Calculated properties

Formula, System, Method, Remark, "log10(θ) at adsorption-desorption equilibrium for the intact molecule, 250 °C, reactions ignored"
amorphous SiO2 with 4.1 OH per nm², "Mo(C6H6)2 adsorbed on a full inhibitor layer of (dimethylamino)trimethylsilane (bound by SiMe3(NMe2) + H* → SiC3H9* + C2H7N; 2.8 per nm²), 1.45 nm² cell, gas at 10 Pa", transition-state theory on ωB97M-V//r2SCAN+rVV10, not checked against measurements; a structure isn't fully relaxed; one patch of a glass that a learned potential made; the slab has a lower form; with estimated vibrations, -6.4
amorphous Si3N4 with 4.3 NH2 and 4.3 NH per nm², "tetrakis(dimethylamido)molybdenum adsorbed on a full inhibitor layer of acetylacetone (enol) (bound by Hacac + NH2* → C5H7O2* + NH3; 3.4 per nm²), 1.16 nm² cell, gas at 10 Pa", transition-state theory on optB88-vdW//r2SCAN+rVV10, not checked against measurements; one patch of a glass that a learned potential made; the slab has a lower form; with estimated vibrations, -4.8
bare W(110), "tetrakis(tert-butoxo)hafnium adsorbed on a full inhibitor layer of butylphosphonic acid (bound by BuPO3H2 → PC4H10O3* + ½ H2; 5.4 per nm²), less one molecule per cell,, 1.48 nm² cell, gas at 10 Pa", transition-state theory on optB88-vdW//r2SCAN+rVV10, not checked against measurements; the reference layer relaxed to a lower form; with estimated vibrations, -6.9
clean Ru(0001), "tricarbonyl(trimethylenemethane)ruthenium adsorbed on a full inhibitor layer of hexanethiol (bound by HexSH → C6H13S* + ½ H2; 5.7 per nm²), less one molecule per cell,, cell footprint 1.57 nm², gas pressure set to 10 Pa", transition-state theory on optB88-vdW//r2SCAN+rVV10, not checked against measurements; with estimated vibrations, -6.9
amorphous Al2O3 surface bearing 7.2 OH groups per nm², "Mo(CO)6 adsorbed on a full inhibitor layer of 1,2,4-triazole (bound by triazole + OH* → C2H2N3* + H2O; 2.7 per nm²), less one molecule per cell,, cell footprint 1.11 nm², gas pressure set to 10 Pa", transition-state theory on HSE06-D3(BJ)//r2SCAN+rVV10, not checked against measurements; one patch of a glass that a learned potential made; the slab has a lower form; with estimated vibrations, -6.9
amorphous HfO2 surface bearing 6.7 OH groups per nm², "butyl(dimethylamino)dimethylsilane adsorbed, cell footprint 1.19 nm², gas pressure set to 10 Pa", transition-state theory on optB88-vdW//r2SCAN+rVV10, not checked against measurements; crowded by its periodic images; one patch of a glass that a learned potential made, -2.9